According to G0W0 from r2SCAN, Sr3Ga3SbSi2O14 (space group P321) has a hole Fermi-surface complexity factor from one-shot GW of 2.3, a G₀W₀ quasiparticle hole mass in the direction of smallest mass of 7.75 m₀, a one-shot GW effective mass of holes in the heaviest direction of 10.21 m₀, an assured hole Fermi-surface complexity factor Nv*K* at the G₀W₀ level of 1.8 and an assured hole density-of-states effective mass (G0W0) of 9.07 m₀. According to G0W0 from r2SCAN, Ag2BeGeS4 (space group I-4) has a hole Fermi-surface complexity factor from one-shot GW of 1.9, a G₀W₀ quasiparticle hole mass in the direction of smallest mass of 1.07 m₀, a one-shot GW effective mass of holes in the heaviest direction of 1.26 m₀, an assured hole Fermi-surface complexity factor Nv*K* at the G₀W₀ level of 1.3 and an assured hole density-of-states effective mass (G0W0) of 1.23 m₀. At the G0W0 from r2SCAN level, Sr3Ga3TaSi2O14 (space group P321) shows a hole Fermi-surface complexity factor from one-shot GW of 4.5, a G₀W₀ quasiparticle hole mass in the direction of smallest mass of 1.01 m₀, a one-shot GW effective mass of holes in the heaviest direction of 22.71 m₀, an assured hole Fermi-surface complexity factor Nv*K* at the G₀W₀ level of 4.2 and an assured hole density-of-states effective mass (G0W0) of 5.84 m₀. At the G0W0 from r2SCAN level, In5As3Se3 (space group Pmm2) shows a hole Fermi-surface complexity factor from one-shot GW of 2.3, a G₀W₀ quasiparticle hole mass in the direction of smallest mass of 0.41 m₀, an assured hole Fermi-surface complexity factor Nv*K* at the G₀W₀ level of 2.3 and an assured hole density-of-states effective mass (G0W0) of 1.87 m₀.